DFT results

DFT (r2SCAN) predicts that tetragonal CaTaNi4Pd2 (P-4m2) has a density of 9.901 g/cm³, a mean distance to the nearest neighbour of 2.615 Å, a mean distance from Pd to its 12 nearest neighbours of 2.708 Å and a mean distance from Ni to its 12 nearest neighbours of 2.710 Å.
hybrid DFT (HSE06) gives Au2AlGaGe2Se8 (C2) a density of 5.997 g/cm³, a mean distance to the nearest neighbour of 2.418 Å, a lattice constant a of 8.118 Å, a lattice constant b of 10.65 Å, a lattice constant c of 8.121 Å and a β of the conventional cell of 89.98 °.